Computed values

| Crystal | Space group | Case | Theory | Remark | ω$_{max}$(Γ) [cm⁻¹] |
|---|---|---|---|---|---|
| MgZnHg$_4$Se$_4$Te$_2$ | Cm | at 4 GPa | DFT (PBEsol) | without LO-TO splitting | 303 |
| In$_2$S$_2$Te | Immm | - | optB88-vdW | without LO-TO splitting | 270 |
| TiGeTe | P4/nmm | on the lattice of HfGeTe | HSE06 hybrid DFT | without LO-TO splitting | 248 |
| Ag2CdGeS4 | I-4 | - | DFT (PBEsol) | without LO-TO splitting | 357 |
| SnSbO$_2$I | I4mm | - | r2SCAN meta-GGA | without LO-TO splitting | 410 |
| Nb2RuMo | Pmmm | - | DFT (PBEsol) | without LO-TO splitting | 272 |
| VNi$_6$Sn | P4/mmm | - | DFT (PBEsol) | without LO-TO splitting | 294 |
| Tl$_2$HfBr$_2$I$_4$ | C2/m | - | DFT-LDA | without LO-TO splitting | 214 |
| TiAl3-type VPt$_3$ | - | +1.5% uniaxial strain along [110] | r2SCAN meta-GGA | without LO-TO splitting | 191 |
| BaPtBiO6 | P312 | -1% uniaxial strain along [11-20] | DFT (PBEsol) | without LO-TO splitting | 630 |
| Pt$_3$Ag$_2$Cu | P$\bar{3}$m1 | +2% uniaxial strain along [11-20] | DFT (PBEsol) | without LO-TO splitting | 243 |
| CaMgAsCl | R-3m | at 6 GPa | HSE06+D3 | without LO-TO splitting | 328 |